Calculated properties

RbTlGeSe2S (space group C2/m) was studied in r2SCAN+rVV10, where its energy spacing of the two uppermost valence bands equals 0.05 eV. orthorhombic CsPO2Cl2 (space group Pnma) was studied in r²SCAN, where its energy spacing of the two uppermost valence bands equals 0.00 eV. Within r2SCAN+rVV10, triclinic C4H10BClN2O (space group P-1) is found to have an energy spacing of the two uppermost valence bands of 0.04 eV. trigonal NaTlHfF6 (space group P-31c) was studied in r²SCAN, where its energy spacing of the two uppermost valence bands equals 0.36 eV. monoclinic K2CdZn2S4 (space group C2/m) was studied in r²SCAN, where its energy spacing of the two uppermost valence bands equals 0.55 eV. triclinic C15H15Br2NO4 (space group P-1) was studied in r2SCAN+rVV10, where its energy spacing of the two uppermost valence bands equals 0.17 eV. Within r2SCAN+rVV10, In5P3S3 (space group Pmm2) is found to have an energy spacing of the two uppermost valence bands of 0.17 eV. cubic Cs2LiSbCl6 (space group Fm-3m) was studied in r2SCAN+rVV10, where its energy spacing of the two uppermost valence bands equals 1.16 eV. Within r2SCAN+rVV10, monoclinic PdGeSe3 (space group C2/m) is found to have an energy spacing of the two uppermost valence bands of 0.31 eV. Within r²SCAN, rhombohedral Ag2Cd(CO3)2 (space group R-3) is found to have an energy spacing of the two uppermost valence bands of 0.08 eV. Within r²SCAN, monoclinic Ca2BiInO6 (space group P21/c) is found to have an energy spacing of the two uppermost valence bands of 0.00 eV. trigonal Ra3CdNb2O9 (space group P-3m1) was studied in r²SCAN, where its energy spacing of the two uppermost valence bands equals 0.00 eV. trigonal Y6MgSn2S14 (space group P3) was studied in r²SCAN, where its energy spacing of the two uppermost valence bands equals 0.00 eV. PtS6Cl2 (space group P-1) was studied in r2SCAN+rVV10, where its energy spacing of the two uppermost valence bands equals 0.17 eV. monoclinic SrPt(PO4)2 (space group C2/m) was studied in r²SCAN, where its energy spacing of the two uppermost valence bands equals 0.66 eV. rhombohedral CeAg2TeO6 (space group R-3) was studied in r²SCAN, where its energy spacing of the two uppermost valence bands equals 0.00 eV. Within r2SCAN+rVV10, orthorhombic BaErCuTe2Se (space group Cmcm) is found to have an energy spacing of the two uppermost valence bands of 0.04 eV. orthorhombic Cs2RbSiF7 (space group Cmmm) was studied in r²SCAN, where its energy spacing of the two uppermost valence bands equals 0.01 eV. monoclinic LiCaI3 (space group P21/m) was studied in r2SCAN+rVV10, where its energy spacing of the two uppermost valence bands equals 0.08 eV. Within r2SCAN+rVV10, hexagonal K3P (space group P63/mmc) is found to have an energy spacing of the two uppermost valence bands of 0.00 eV. Within r²SCAN, ZrSnO4 (space group I41/a) is found to have an energy spacing of the two uppermost valence bands of 0.00 eV. Within r²SCAN, monoclinic Rb2Sb4O11 (space group C2/m) is found to have an energy spacing of the two uppermost valence bands of 0.00 eV. K6HBr3Cl2 (space group C2/m) was studied in r2SCAN+rVV10, where its energy spacing of the two uppermost valence bands equals 1.19 eV. Within r²SCAN, tetragonal NaTlCdF6 (space group P42nm) is found to have an energy spacing of the two uppermost valence bands of 0.00 eV.